DFT results

r²SCAN+rVV10 run on Ce3 Ge1 Se8 Tl3 (R3̄m) finished: magnitude of the Ce spin magnetic moment with spin-orbit coupling = 0.41 μB
r²SCAN+rVV10 run on Br9 Cs3 Rh2 (P6₃/mmc) finished: formation energy per atom = -1.3 eV atom⁻¹
r2SCAN meta-GGA run on B2 La3 N5 (P2₁/c) finished: shear modulus G = 71.0 GPa, E = 180 GPa, Poisson's ratio (μ) = 0.27, density = 6.16 g cm⁻³, bulk modulus = 130 GPa, universal anisotropy factor A_U = 0.05; vs measured: B2 La3 N5 (monoclinic): density 6.162 g/cm³ (X-ray density)
r²SCAN+U run on A-site-ordered perovskite NaCu₃Ru₄O₁₂ finished: Im ε_inter at ħω = 0.5 eV = 26, Im ε_inter at ħω = 0.75 eV = 7.3, Im ε_inter at ħω = 1 eV = 2.0, Im ε_inter at ħω = 1.25 eV = 1.2, Im ε_inter at ħω = 1.5 eV = 1.6, Im ε_inter at ħω = 2 eV = 6.7